Computed values

B3LYP-D4/C-PCM run on the aqueous cleavage of the Hf-O bond of Hf(OH)2F-OHf(OH)3 (a cluster model of HfO2) by water, 3 further explicit waters, in pure water, hydrolysis (remark: this method missed its lab check; the metal has fewer neighbors than in many solids, so may react far more easily than its film; the metal may hold too few waters; ωB97M-V's barriers on metals are below measured ones; forms with a further bridge, which can be much lower, were left out) finished: Gibbs energy rise at 25 °C (between the two points that set ωB97M-V's barrier) = 50.9 kJ/mol
B3LYP-D4/C-PCM run on the aqueous cleavage of the Si-C bond of Si(OH)3-CH2SiH3 (a cluster model of SiC or SiCO) by HF2⁻, 6 further explicit waters, etchant at 1 mol/L, associative path (remark: this method missed its lab check) finished: Gibbs energy rise at 25 °C (between the two points that set ωB97M-V's barrier) = 161.2 kJ/mol
B3LYP-D4/C-PCM run on H3PO4-facilitated water attack on cluster-modeled SiGe (GeH2(SiH3)-SiH3) with Ge-Si bond rupture in an aqueous medium, 3 further explicit waters, etchant at 1 mol/L, direct path with no adduct (remark: this method missed its lab check; ωB97M-V's barriers for Ge and SiGe are far above those from measured etch rates) finished: Gibbs energy rise at 25 °C (between the two points that set ωB97M-V's barrier) = 208.0 kJ/mol
B3LYP-D4/C-PCM run on the aqueous cleavage of the Si-N bond of Si(NH2)3-NHSi(CH3)3 (a cluster model of SiCN) by water, 3 further explicit waters, in pure water, associative path (remark: this method missed its lab check; ωB97M-V's Si-N barriers are far below those from measured etch rates) finished: Gibbs energy rise at 25 °C (between the two points that set ωB97M-V's barrier) = 76.3 kJ/mol
B3LYP-D4/C-PCM run on reaction Si(OH)3-SiH3 + HF (Si-Si cleavage, aqueous, Si cluster model), 4 further explicit waters, etchant at 1 mol/L, associative path (remark: this method missed its lab check) finished: Gibbs energy rise at 25 °C (between the two points that set ωB97M-V's barrier) = 86.4 kJ/mol
B3LYP-D4/C-PCM run on the aqueous oxidation of the Ge-Si bond of GeH2(SiH3)-SiH3 (a cluster model of SiGe) by HO2⁻, 6 further explicit waters, etchant at 1 mol/L, multistep oxidation (remark: this method missed its lab check; ωB97M-V's barriers for Ge and SiGe are far above those from measured etch rates) finished: Gibbs energy rise at 25 °C (between the two points that set ωB97M-V's barrier) = 57.2 kJ/mol
B3LYP-D4/C-PCM run on hydrolysis of the Si-Si bond in Si(OH)2F-SiH3 (a cluster model of silicon) in aqueous solution, 3 further explicit waters, in pure water, associative path (remark: this method missed its lab check) finished: Gibbs energy rise at 25 °C (between the two points that set ωB97M-V's barrier) = 97.6 kJ/mol
B3LYP-D4/C-PCM run on the aqueous cleavage of the Si-N bond of Si(NHSiH3)2F-NHSiH3 (a cluster model of silicon nitride) by HF2⁻, 3 further explicit waters, etchant at 1 mol/L, associative path (remark: this method missed its lab check; ωB97M-V's Si-N barriers are far below those from measured etch rates) finished: Gibbs energy rise at 25 °C (between the two points that set ωB97M-V's barrier) = 50.5 kJ/mol
B3LYP-D4/C-PCM run on splitting of the silicon model compound Si(SiH3)2(OH)-SiH3 at the Si-Si bond by the HF2⁻ anion in water, 4 further explicit waters, etchant at 1 mol/L, associative path (remark: this method missed its lab check) finished: Gibbs energy rise at 25 °C (between the two points that set ωB97M-V's barrier) = 80.4 kJ/mol
B3LYP-D4/C-PCM run on aqueous Si(CH2SiH3)2F-CH2SiH3 + H2O reaction (Si–C cleavage, cluster model of SiC or SiCO), 3 further explicit waters, in pure water, associative path (remark: this method missed its lab check) finished: Gibbs energy rise at 25 °C (between the two points that set ωB97M-V's barrier) = 195.8 kJ/mol
B3LYP-D4/C-PCM run on SiF3–CH3 + OH⁻(aq) (Si–C cleavage, low-k SiCOH cluster model), 3 further explicit waters, etchant at 1 mol/L, associative path (remark: this method missed its lab check) finished: Gibbs energy rise at 25 °C (between the two points that set ωB97M-V's barrier) = 154.8 kJ/mol
B3LYP-D4/C-PCM run on hydrolytic cleavage of the Si–H bond in Si(SiH3)3-H (a cluster representing silicon) in liquid water, 3 further explicit waters, in pure water, associative path (remark: this method missed its lab check) finished: Gibbs energy rise at 25 °C (between the two points that set ωB97M-V's barrier) = 155.7 kJ/mol
B3LYP-D4/C-PCM run on the aqueous cleavage of the B-O bond of B(OH)2-OSi(OH)3 (a cluster model of borosilicate glass) by H3PO4 with H3O⁺, 3 further explicit waters, etchant at 1 mol/L, its parts already together, associative path (remark: this method missed its lab check) finished: Gibbs energy rise at 25 °C (between the two points that set ωB97M-V's barrier) = 36.6 kJ/mol
B3LYP-D4/C-PCM run on Si–O bond cleavage in the low-k organosilicate cluster model Si(OSiH3)2(CH3)–OSiH3 by HF2⁻ with NH4⁺ in aqueous solution, 3 further explicit waters, etchant at 1 mol/L, its parts already together, associative path (remark: this method missed its lab check) finished: Gibbs energy rise at 25 °C (between the two points that set ωB97M-V's barrier) = 75.3 kJ/mol
B3LYP-D4/C-PCM run on hydrolytic cleavage of the Si–Cl bond in SiCl(OH)2-Cl in liquid water, 3 further explicit waters, in pure water, associative path (remark: this method missed its lab check) finished: Gibbs energy rise at 25 °C (between the two points that set ωB97M-V's barrier) = 41.6 kJ/mol
B3LYP-D4/C-PCM run on oxidation of the Si-Si bond in the silicon cluster model SiH2(SiH3)-SiH3 by aqueous H2O2/HCl, 3 further explicit waters, etchant at 1 mol/L, its parts already together, one-step oxidation (remark: this method missed its lab check) finished: Gibbs energy rise at 25 °C (between the two points that set ωB97M-V's barrier) = 123.8 kJ/mol
B3LYP-D4/C-PCM run on Si-O bond breaking by H3PO4 in the water-solvated Si(CH3)2(OH)-OSi(OH)3 cluster model of a low-permittivity organosilicate, 3 further explicit waters, etchant at 1 mol/L, direct path with no adduct (remark: this method missed its lab check) finished: Gibbs energy rise at 25 °C (between the two points that set ωB97M-V's barrier) = 101.0 kJ/mol
B3LYP-D4/C-PCM run on the aqueous cleavage of the Si-O bond of Si(OH)3-OSi(OH)3 (a cluster model of SiO2) by H3PO4 with H3O⁺, 3 further explicit waters, etchant at 1 mol/L, its parts already together, associative path (remark: this method missed its lab check) finished: Gibbs energy rise at 25 °C (between the two points that set ωB97M-V's barrier) = 46.3 kJ/mol
B3LYP-D4/C-PCM run on aqueous Si-Br bond breaking on post-halogen-etch Si (Si(SiH3)3-Br cluster) with NH3 as the attacking species, 3 further explicit waters, etchant at 1 mol/L, associative path (remark: this method missed its lab check) finished: Gibbs energy rise at 25 °C (between the two points that set ωB97M-V's barrier) = 54.9 kJ/mol
B3LYP-D4/C-PCM run on aqueous cleavage of the Si-Si bond of SiH3-SiH3 (a cluster model of silicon) by HF2⁻ with NH4⁺, 3 further explicit waters, etchant at 1 mol/L, its parts already together, associative path (remark: this method missed its lab check) finished: Gibbs energy rise at 25 °C (between the two points that set ωB97M-V's barrier) = 131.9 kJ/mol
B3LYP-D4/C-PCM run on Si–O bond cleavage in Si(OH)F2-OSi(OH)3 (SiO2 cluster model) by HF2⁻ and NH4⁺ in aqueous solution, 3 further explicit waters, etchant at 1 mol/L, its parts already together, associative path (remark: this method missed its lab check) finished: Gibbs energy rise at 25 °C (between the two points that set ωB97M-V's barrier) = 39.7 kJ/mol
B3LYP-D4/C-PCM run on the aqueous cleavage of the Si-O bond of Si(OH)3-OAs(OH)2 (a cluster model of arsenic-doped oxide) by acid hydrolysis with H3O⁺, 3 further explicit waters, etchant at 1 mol/L, associative path (remark: this method missed its lab check; probably too high, as the hydronium must stay beside the bond) finished: Gibbs energy rise at 25 °C (between the two points that set ωB97M-V's barrier) = 78.0 kJ/mol
B3LYP-D4/C-PCM run on the aqueous cleavage of the Si-C bond of Si(OSiH3)2(OH)-CH3 (a cluster model of a low-k organosilicate) by HF, 3 further explicit waters, etchant at 1 mol/L, associative path (remark: this method missed its lab check) finished: Gibbs energy rise at 25 °C (between the two points that set ωB97M-V's barrier) = 189.5 kJ/mol
B3LYP-D4/C-PCM run on the aqueous cleavage of the Si-O bond of Si(CH3)3-OSiH3 (a cluster model of a low-k organosilicate) by HF with acetic acid, 3 further explicit waters, etchant at 1 mol/L, its parts already together, direct path with no adduct (remark: this method missed its lab check) finished: Gibbs energy rise at 25 °C (between the two points that set ωB97M-V's barrier) = 101.0 kJ/mol
B3LYP-D4/C-PCM run on the aqueous cleavage of the Ga-P bond of GaCl2(H2O)-PH2 (a cluster model of GaP) by HBr, 3 further explicit waters, etchant at 1 mol/L, its parts already together, a path on which the metal first binds the new group (remark: this method missed its lab check; the metal has fewer neighbors than in many solids, so may react far more easily than its film; the metal may hold too few waters; ωB97M-V's barriers on metals are below measured ones) finished: Gibbs energy rise at 25 °C (between the two points that set ωB97M-V's barrier) = 28.2 kJ/mol
B3LYP-D4/C-PCM run on the aqueous cleavage of the Si-N bond of Si(OH)3-NHCH3 (a cluster model of SiCN) by HF with H3O⁺, 3 further explicit waters, etchant at 1 mol/L, its parts already together, associative path (remark: this method missed its lab check; ωB97M-V's Si-N barriers are far below those from measured etch rates) finished: Gibbs energy rise at 25 °C (between the two points that set ωB97M-V's barrier) = 31.7 kJ/mol
B3LYP-D4/C-PCM run on F⁻-induced scission of the Ga–O bond of Ga(OH)2(H2O)-OSi(OH)3 (a model cluster for Ga silicate) in water, 3 further explicit waters, etchant at 1 mol/L, a path on which the metal first binds the new group (remark: this method missed its lab check; the metal has fewer neighbors than in many solids, so may react far more easily than its film; the metal may hold too few waters; ωB97M-V's barriers on metals are below measured ones; forms with a further bridge, which can be much lower, were left out) finished: Gibbs energy rise at 25 °C (between the two points that set ωB97M-V's barrier) = 53.4 kJ/mol
B3LYP-D4/C-PCM run on the aqueous cleavage of the Si-Si bond of SiH2(SiH3)-SiH3 (a cluster model of silicon) by water (helped by H3PO4), 3 further explicit waters, etchant at 1 mol/L, direct path with no adduct (remark: this method missed its lab check) finished: Gibbs energy rise at 25 °C (between the two points that set ωB97M-V's barrier) = 158.7 kJ/mol
B3LYP-D4/C-PCM run on aqueous oxidation of the Si-Si bond of Si(OH)3-SiH3 (a cluster model of silicon) by H2O2 with H3O⁺, 3 further explicit waters, etchant at 1 mol/L, its parts already together, multistep oxidation (remark: this method missed its lab check) finished: Gibbs energy rise at 25 °C (between the two points that set ωB97M-V's barrier) = 85.3 kJ/mol
B3LYP-D4/C-PCM run on Si(OSiH3)3-NHSiH3 + F⁻ reaction in water (Si–N cleavage, silicon oxynitride cluster model), 3 further explicit waters, etchant at 1 mol/L, associative path (remark: this method missed its lab check; ωB97M-V's Si-N barriers are far below those from measured etch rates) finished: Gibbs energy rise at 25 °C (between the two points that set ωB97M-V's barrier) = 91.1 kJ/mol
B3LYP-D4/C-PCM run on Si(NH2)3-NHSi(OH)3 + H3PO4 reaction in water (Si–N bond breaking, silicon nitride cluster model), 3 further explicit waters, etchant at 1 mol/L, associative path (remark: this method missed its lab check; probably overstates the barrier, as another protonated group would leave first; ωB97M-V's Si-N barriers are far below those from measured etch rates) finished: Gibbs energy rise at 25 °C (between the two points that set ωB97M-V's barrier) = 48.4 kJ/mol
B3LYP-D4/C-PCM run on the aqueous cleavage of the Si-N bond of Si(NHSiH3)2F-NHSiH3 (a cluster model of silicon nitride) by NH2OH (by its O), 3 further explicit waters, etchant at 1 mol/L, associative path (remark: this method missed its lab check; ωB97M-V's Si-N barriers are far below those from measured etch rates) finished: Gibbs energy rise at 25 °C (between the two points that set ωB97M-V's barrier) = 73.6 kJ/mol